## amorphous 2:1:2 indium-gallium-zinc oxide, In atom (bonded to 4 O; to 5 O without the defect; 2.61 Å from the defect) at interstitial H (charge +1; as a hydroxyl; nearest metals In at 2.6 Å, In at 2.7 Å, Ga at 2.7 Å, In at 2.8 Å and In at 3.0 Å)
r2SCAN results
remark: not checked against measurements; a learned potential made the glass; without the cell's charged background, about 0.2 eV higher per unit of positive charge; with the core hole its sign may differ
initial-state In 1s core-level binding energy shift relative to the In average in the defect-free film: 0.15 eV
initial-state In 1s core-level shift (CLS) from the same atom's binding energy in the pristine structure: 0.34 eV

## a-InZnO (In:Zn = 1:1), In atom (bonded to 6 O; 3.62 Å from the defect) at an O vacancy (charge +2; the missing O was bonded to 2 In and 2 Zn; nearest metals Zn at 2.1 Å, In at 2.3 Å, Zn at 2.5 Å, In at 3.0 Å and In at 3.6 Å)
r2SCAN results
remark: not checked against measurements; a learned potential made the glass; includes a lasting rearrangement of the glass; without the cell's charged background, about 0.2 eV higher per unit of positive charge; with the core hole its sign may differ
initial-state In 1s core-level binding energy shift relative to the In average in the defect-free film: -0.28 eV
initial-state In 1s core-level shift (CLS) from the same atom's binding energy in the pristine structure: -0.26 eV

## non-crystalline In2O3, In atom (bonded to 5 O; 2.68 Å from the defect) at interstitial H (charge +1; as a hydroxyl; nearest metals In at 2.6 Å, In at 2.7 Å, In at 2.8 Å, In at 2.9 Å and In at 2.9 Å)
r2SCAN results
remark: not checked against measurements; a learned potential made the glass; without the cell's charged background, about 0.2 eV higher per unit of positive charge; with the core hole its sign may differ
initial-state In 1s core-level binding energy shift relative to the In average in the defect-free film: -0.15 eV
initial-state In 1s core-level shift (CLS) from the same atom's binding energy in the pristine structure: 0.29 eV

## a-InZnO (In:Zn = 1:5), In atom (with a share of the trapped electrons; neighbours O at 2.13, 2.29 and 2.35 Å; nearest metal Zn at 2.95 Å; 1.5 Å from the defect) at an O vacancy (charge 0; the missing O was bonded to 2 In and 2 Zn; nearest metals In at 1.5 Å, Zn at 2.0 Å, In at 2.5 Å, Zn at 2.5 Å and Zn at 3.3 Å)
r2SCAN results
remark: not checked against measurements; a learned potential made the glass; includes a lasting rearrangement of the glass; with the core hole its sign may differ
initial-state In 1s core-level binding energy shift relative to the In average in the defect-free film: 0.59 eV
initial-state In 1s core-level shift (CLS) from the same atom's binding energy in the pristine structure: 0.59 eV